Crystal, Symmetry, System, Functional, Calculated band gap [eV], experiment
tetragonal Cs₄OBrI, #107, -, r2SCAN, 1.1, -
monoclinic ordered In₀.₅Ga₀.₅S, #11, -, LDA, 0.5, -
fluorite-type BaF₂, -, "(110) biaxial strain, ε = -0.8%", GW (G0W0 from r2SCAN), 9.8, unstrained BaF2 (Fm-3m): band gap = 10.5 eV
tetragonal AlOsMn, #129, +2% axial strain along [100] at fixed cross-section, HLE17, 0.0, -
monoclinic Al₅NAsP₂Sb, #8, -, AM05, 0.0, -
monoclinic Ag₂S₃Mo₃O₁₆, #5, -, GW (G0W0 from r2SCAN), 4.1, -
Ge2TeSe3, P-3m1, -, HSE06, 0.0, -
orthorhombic NbTaCN, #25, -, HSE06, 0.0, -
monoclinic PbIn₂GeTe₂, #8, "(001) biaxial strain, ε = +2%", rVV10, 0.0, -
monoclinic AlZnCo₃Ca, #10, -, r2SCAN, 0.0, -
Co4CuAgAl2, Cmmm, "+4.5% biaxial strain in the (001) plane, other dimensions held", PBEsol+DMFT, 0.0, -
tetragonal ZnInZr₂, #123, -, SG4, 0.0, -
rhombohedral Pb₃GeS₄, #166, -, HSE06, 0.7, -
monoclinic Ga2S3, Cc, +1.2% biaxial strain in the (001) plane, DD-RSH-CAM, 3.5, unstrained Ga2S3 (Cc): band gap = 3.2 eV
tetragonal In₃Ru, #136, +3.6% [001]/[110] shear strain, LDA (VWN), 0.2, -
trigonal Al₃NPAs, #156, -, CAM-B3LYP, 3.1, -
trigonal ordered Hf₀.₅Zr₁.₅CAs, #156, -, LDA (VWN), 0.0, -
monoclinic GaPS₂Se₂, #5, -, PBEsol, 1.5, -
A15 IrMo₃, -, +1% strain applied along the [111] axis, TPSS, 0.0, "unstrained IrMo3 (Pm-3n): band gap = 0 eV (a metal, no gap)"
orthorhombic ordered Sc₀.₈In₀.₂N, #71, -, HSE06, 1.7, -
HfCuAg, I4mm, on the lattice of HfAuAg, PBEsol, 0.0, -
hexagonal NbS, #187, "(101̄0) biaxial strain, ε = -1%", HSE06, 0.0, -
AgPbBr3, Pm, -, sX-LDA, 3.3, -
tetragonal SiO₂, #122, -, LDA, 5.7, SiO2 (phase not stated): band gap = 8.8 eV (approximate value)